Simulation summary

Ti3Au2B4 in P-3m1 by r²SCAN => calculated band-gap energy 0.0 eV
LaPd6ThS8 in Pm-3 by r²SCAN => calculated band-gap energy 0.0 eV
GaAsSe in Pbam by r²SCAN => calculated band-gap energy 1.7 eV
Si2O(BO3)2 in R-3, No. 148 by an optimally tuned hybrid => calculated band-gap energy 10.2 eV
CaHfN2 in P4/nmm, No. 129 by r²SCAN => calculated band-gap energy 2.2 eV
Gd16ScAl15O47 in P1, No. 1 by r²SCAN => calculated band-gap energy 1.8 eV
KXe34F in P-6m2, No. 187 by HSE => calculated band-gap energy 1.7 eV
BaSrCuScO3Se in P4/nmm, No. 129 by HSE06+D3 => calculated band-gap energy 3.0 eV
Rb2Li4VSbS8 in P-42m by r2SCAN+rVV10 => calculated band-gap energy 2.0 eV
Na7EuBe8GeO4(AsO4)7 in C2, No. 5 by r²SCAN => calculated band-gap energy 0.1 eV
Ti9Cd2Tl2Al2C5 in P-6m2, No. 187 by r2SCAN+rVV10 => calculated band-gap energy 0.0 eV
cubic BaFeO3 by r2SCAN+U => calculated band-gap energy 0.0 eV
Tl7MoP8O16F16 in C2/m by HSE => calculated band-gap energy 0.0 eV
Sr3Y8MnF32 in Pm, No. 6 by r2SCAN0 => calculated band-gap energy 8.8 eV
NiGe2O6 in Pnma by HSE => calculated band-gap energy 2.2 eV
BaNd2S4 in Pnma, No. 62 by HSE (remark: 4f levels left out) => calculated band-gap energy 2.5 eV